{"compound": "Fr3Cu3Sb2", "space_group": "R-3m", "method": "r²SCAN", "V/N [Å³/atom]": 36.8}
{"compound": "CuGa2PS2", "space_group": "I-4m2", "method": "HSE06", "elastic stiffness c44 [GPa]": 54.17, "Poisson's ratio (Voigt–Reuss–Hill average)": 0.278, "vL (polycrystal) [km s⁻¹]": 5.702, "transverse sound velocity vt of the polycrystalline aggregate [km s⁻¹]": 3.162, "elastic Debye temperature θD [K]": 389.9}
{"compound": "GaIr2Ca2Ge", "space_group": "P4mm", "method": "r²SCAN", "unit-cell parameter a [angstrom]": 4.245, "length of lattice vector c [angstrom]": 6.870, "density ρ [g/cm^3]": 8.140, "average nearest-neighbor distance ⟨dNN⟩ [angstrom]": 2.683, "mean Ge–neighbor distance (4 nearest neighbors) [angstrom]": 2.494}
{"compound": "HgEu(110) slab", "space_group": "Pm-3m", "system": "5.4 Å film", "method": "r²SCAN", "net magnetization [μ_B/atom]": 3.75}
{"compound": "AuLiS2(100) slab", "space_group": "C2/m", "system": "6.7 Å film", "method": "MS0", "surface energy [J m-2]": 0.17}
{"compound": "Pt3Cr", "space_group": "I4/mmm", "system": "neutral O interstitial (O(i)), 32-atom cell", "method": "HISS", "density of states N(E) averaged over approximately EF ± 0.4 eV [states/eV per atom]": 0.523, "spin polarization near the Fermi level [%]": -0.06, "net μ_spin per cell [μ_B]": 0.650, "maximum atom-resolved spin moment [μ_B]": 3.420}
{"compound": "ordered In0.5Al0.5N(010) slab", "space_group": "Pna21", "system": "6.6 Å film", "method": "AM05", "CBM depth below vacuum [eV]": 3.92}
{"compound": "ZnZr2Si", "space_group": "C2", "system": "Mo atom occupying a Zr lattice site (Mo(Zr)) (next to 3 Si and 4 Zn), 1 in 14", "method": "r²SCAN+rVV10", "substitutional energy [eV]": 1.50}
{"compound": "hexagonal TbH3O3(0001) slab", "space_group": "P63/m", "system": "7.0 Å film", "method": "HSE06", "maximum atom-resolved spin moment [μ_B]": 5.894}
{"compound": "L12 FeNi3", "space_group": "Pm-3m", "system": "Rh atom occupying a Fe lattice site (Rh(Fe)), 1 in 8", "method": "r²SCAN", "substitutional energy [eV]": 0.84}
{"compound": "L12 Fe3Ga", "space_group": "Pm-3m", "system": "Hg substituting for Ga, 1 in 8", "method": "r²SCAN+rVV10", "substitutional energy [eV]": 1.90}
{"compound": "Au4Ti", "space_group": "C2/m", "system": "Li atom occupying an Au lattice site (Li(Au)), 1 in 24", "method": "SevenNet-l3i5 (machine-learned potential)", "substitutional energy [eV]": -0.85}
{"compound": "TcRb2Cl6", "space_group": "Fm-3m", "method": "r²SCAN+SOC", "density of states N(E) averaged over approximately EF ± 0.4 eV [states/eV per atom]": 0.844}
{"compound": "CsGeBrI2", "space_group": "P1", "system": "neutral Br self-interstitial (Br(i)), 30-atom cell, from the pure elements", "method": "LDA", "remark": "doubtful: it includes the strain energy of another functional's geometry", "formation energy [eV]": -0.39}
{"compound": "SnGa6AgCa2", "space_group": "P-4m2", "system": "neutral Ag-on-Ca antisite defect (Ag(Ca)), 30-atom cell, from the pure elements", "method": "SevenNet-0 (machine-learned potential)", "formation energy [eV]": 2.36}
{"compound": "B2 CuPd", "system": "Au atom occupying a Pd lattice site (Au(Pd)), 1 in 16", "method": "PET-MAD-S 1.6 (machine-learned potential)", "substitutional energy [eV]": 0.07}